Computed values

CdZn₄Te₅ [P3m1] by r²SCAN => net magnetization 0.00 μB/atom
IrIn₂ [Fddd] by r²SCAN => G 37 GPa, modulus of elasticity in tension 100 GPa
W2MoMn3B4 [Amm2] by r²SCAN => largest atomic magnetic moment 2.44 Bohr magnetons, saturation magnetization 0.00 T, spin polarization ratio at the Fermi energy (absolute value) 0.00 %, ferromagnetic stabilization energy relative to the lowest competing magnetic order -5 meV per magnetic atom
BaSrO2 [R-3m] by Boltzmann equation in r2SCAN => fractional contribution of intermode tunnelling to κ_ph at T = 300 K from the phonon Boltzmann equation in r2SCAN 5.71 %, ratio of the largest to the smallest principal lattice thermal conductivity at 300 K calculated with r2SCAN 1.02, lattice thermal conductivity along the least conductive direction at 300 K (r2SCAN) 3.94 W/(m K), mean phonon Γ/ω (r2SCAN, 300 K) 4.7 %, average lattice thermal conductivity at 300 K from the Boltzmann transport equation with r2SCAN 3.96 W/(m K)
LiLaTe₂ [R3̄m] by r²SCAN => net magnetization 0.00 μB/atom
Ba2ZnN2 [I4/mmm] by B3LYP, of the electrons alone, at long wavelengths => Δn 0.491, refractive index 2.342
wurtzite-derived Zn2SbN3 [Cmc21], (010) surface by r²SCAN => specific surface energy 1.34 J m-2
GeSiTe₃ [R3], temperature: 300 by r2SCAN+rVV10 => lattice thermal conductivity κ_L in the c direction at 300 K from the phonon BTE with the r2SCAN functional 0.45 W/(m K)